rhombohedral ReGa31Sb8As24 in R3m by r²SCAN → magnetic moment per atom 0.00 μB/atom
orthorhombic Cu2SnTe3 in Imm2, (031) slab by r²SCAN → surface energy γ 0.31 J m⁻²
Ti2WPd in Fm-3m by r²SCAN → magnetic moment per atom 0.00 μB/atom
orthorhombic CaLu2O4 in Pnma, (001) slab by r²SCAN → semilocal electron affinity χ = E_vac − E_C 1.74 eV, IE (semilocal DFT) 5.77 eV
Pb15OsTe24 in P1 by r2SCAN+rVV10 → maximum local magnetic moment 0.75 μ_B, magnetic polarization J 0.02 T
cubic ZrN by a learned potential, quasi-harmonic to first order, on a structure that the potential relaxed and DFT didn't → α_c (300 K, MLIP) 6.1 ppm/K [experiment: linear thermal expansion coefficient = 7.5 10⁻⁶/K (approximate)]
Li16Fe8AlB7O32 in C2 by HSE06 → frequency of the lowest-lying optic mode at the zone centre 107 cm-1, highest Γ-point phonon frequency without LO–TO splitting 1036 cm-1
tetragonal Ag2BeSiTe4 in I-42m, nonmagnetic calculation by r²SCAN → ρ 5.61 g/cc, cohesive energy 3.05 eV atom⁻¹